Simulation summary

compound & symmetry & method & electron band mass [m0] \\
\hline
Ca4TaNbN6 & C2 & r2SCAN+rVV10 & 0.52 \\